DFT-PBEsol run on In2GaPAs2 (space group No. 71) finished: volume = 20.6 Å³/atom
PET-MAD-S 1.6 (machine-learned potential) run on Nb2CN (space group No. 129) finished: volume = 11.1 Å³/atom
DFT-PBEsol run on InScMn2O6 (space group No. 164), antiferromagnetic order between adjacent (0001) planes finished: volume = 11.2 Å³/atom
PET-OMat-S (machine-learned potential) run on Li6CS (space group No. 187), biaxial ε_∥ = +3%, (0001) plane finished: volume = 13.0 Å³/atom